Calculated properties

orthorhombic Al4Cu2CoIr in Cmm2, orthorhombic, neutral Al monovacancy (site 3 of 3), periodic cell with 32 atoms | PBEsol | electronic DOS in a window of about ±0.4 eV centered on the Fermi energy 0.266 states/eV per atom
wurtzite BeO(10-10) surface, 4.7 Å slab | PBE | E<sub>vac</sub> − E<sub>VBM</sub> 6.41 eV
CsRbCu<sub>2</sub>O<sub>4</sub>(010) surface in Amm2, 7.6 Å slab | PBEsol | surface energy per unit area 0.22 J m⁻²
LaRu<sub>2</sub>Si<sub>2</sub>(100) surface in I4/mmm, 4.2 Å slab | PBE (remark: doubtful: it includes the strain energy of another functional's geometry) | surface energy per unit area 1.99 J m⁻²
MgCdZn<sub>4</sub>O<sub>6</sub> in Cm | vdW-DF-cx (remark: doubtful: it includes the strain energy of another functional's geometry) | formation energy -1.69 eV/atom
corundum-type In2O3 in R-3c, (0001) surface, 7.4 Å film | HSE06@PBE | calculated E<sub>g</sub>^dir 2.838 eV [experiment: bulk In2O3 (Ia-3): band gap 2.7 eV]
KSr<sub>2</sub>AsI<sub>2</sub> in P-6m2 | PBEsol | unit-cell parameter a 4.495 angstrom | cell parameter along the c axis 12.70 angstrom | density 4.060 g/cm³ | mean nearest-neighbour distance 3.281 angstrom | min. internuclear distance 3.100 angstrom
half-Heusler NiMnSb(110) surface in F-43m, 10.3 Å slab | PBEsol (remark: doubtful: the average over energy may be far from the value at the Fermi level itself, and can even change the other way) | electron spin polarization in an energy window around E<sub>F</sub> 69.47 %